Calculated properties

## Ga-La codoped zincblende AlN with 4.17% and 4.17% of the cations replaced, respectively, no applied stress, one SQS realization with cell contents Al₄₄Ga₂La₂N₄₈
HSE06 on r²SCAN+rVV10 geometries results
remark: not checked against measurements
VBM relative to wurtzite, aligned at the anions: 0.02 eV
CBM relative to wurtzite CBM (aligned at the anions): -0.63 eV

## Zn-Sn codoped zincblende GaN with 16.7% and 16.7% of the cations replaced, respectively, no applied stress, one SQS realization with cell contents Ga₃₂Zn₈Sn₈N₄₈
HSE06 on r²SCAN+rVV10 geometries results
remark: not checked against measurements
VBM relative to wurtzite, aligned at the anions: -0.29 eV
CBM relative to wurtzite CBM (aligned at the anions): -0.05 eV

## layered hexagonal ZnO alloyed with Na and Al (25% and 25% of the cation sublattice, respectively), flat layers imposed, no applied stress, one SQS realization with cell contents Zn₂₄Na₁₂Al₁₂O₄₈
HSE06 on r²SCAN+rVV10 geometries results
remark: not checked against measurements
VBM relative to wurtzite, aligned at the anions: -0.19 eV
CBM relative to wurtzite CBM (aligned at the anions): 0.18 eV

## layered hexagonal (held flat) Al0.75Sc0.25N with As on 8.33% of the anion sites, stress-free, one quasi-random Al36Sc12N44As4 cell
HSE06 on r²SCAN+rVV10 geometries results
remark: not checked against measurements
VBM relative to wurtzite, aligned at the anions: 0.64 eV
CBM relative to wurtzite CBM (aligned at the anions): 0.06 eV

## Sr-Hf codoped zincblende AlN with 12.5% and 12.5% of the cations replaced, respectively, no applied stress, one SQS realization with cell contents Al₃₆Sr₆Hf₆N₄₈
HSE06 on r²SCAN+rVV10 geometries results
remark: not checked against measurements
VBM relative to wurtzite, aligned at the anions: -0.35 eV
CBM relative to wurtzite CBM (aligned at the anions): -0.21 eV

## Li-Y codoped zincblende ZnO with 4.17% and 4.17% of the cations replaced, respectively, no applied stress, one SQS realization with cell contents Zn₄₄Li₂Y₂O₄₈
HSE06 on r²SCAN+rVV10 geometries results
remark: not checked against measurements
VBM relative to wurtzite, aligned at the anions: 0.12 eV
CBM relative to wurtzite CBM (aligned at the anions): -0.15 eV

## rock salt ZnO with La on 8.33% of the cation sites and compensating vacancies on 4.17% of the cation sites, stress-free, one quasi-random Zn42La4O48 cell
HSE06 on r²SCAN+rVV10 geometries results
remark: not checked against measurements
VBM relative to wurtzite, aligned at the anions: 0.07 eV
CBM relative to wurtzite CBM (aligned at the anions): 0.25 eV

## layered h-ZnO (constrained flat) with 4.17 cat.% Li and charge-compensating oxygen vacancies (2.08% of O sites), no applied stress, one SQS realization with cell contents Zn₄₆Li₂O₄₇
HSE06 on r²SCAN+rVV10 geometries results
remark: not checked against measurements
VBM relative to wurtzite, aligned at the anions: -0.03 eV
CBM relative to wurtzite CBM (aligned at the anions): -0.02 eV

## layered hexagonal (held flat) Zn0.67Mg0.33O with Y on 12.5% of the cation sites and compensating vacancies on 6.25% of the cation sites, stress-free, one quasi-random Zn23Mg16Y6O48 cell
HSE06 on r²SCAN+rVV10 geometries results
remark: not checked against measurements
VBM relative to wurtzite, aligned at the anions: 0.54 eV
CBM relative to wurtzite CBM (aligned at the anions): 0.04 eV

## layered hexagonal Al₀.₇₅Sc₀.₂₅N alloyed with Mg and Hf (8.33% and 8.33% of the cation sublattice, respectively), flat layers imposed, no applied stress, one SQS realization with cell contents Al₂₈Sc₁₂Hf₄Mg₄N₄₈
HSE06 on r²SCAN+rVV10 geometries results
remark: not checked against measurements
VBM relative to wurtzite, aligned at the anions: 0.80 eV
CBM relative to wurtzite CBM (aligned at the anions): -0.18 eV

## Zn-Hf codoped zincblende Al₀.₆₇Sc₀.₃₃N with 4.17% and 4.17% of the cations replaced, respectively, no applied stress, one SQS realization with cell contents Al₂₈Sc₁₆Hf₂Zn₂N₄₈
HSE06 on r²SCAN+rVV10 geometries results
remark: not checked against measurements
VBM relative to wurtzite, aligned at the anions: 0.14 eV
CBM relative to wurtzite CBM (aligned at the anions): -0.51 eV

## zinc blende ZnO with Ce on 4.17% of the cation sites and compensating vacancies on 4.17% of the cation sites, stress-free, one quasi-random Zn44Ce2O48 cell
HSE06 on r²SCAN+rVV10 geometries results
remark: not checked against measurements
VBM relative to wurtzite, aligned at the anions: -0.01 eV
CBM relative to wurtzite CBM (aligned at the anions): -0.12 eV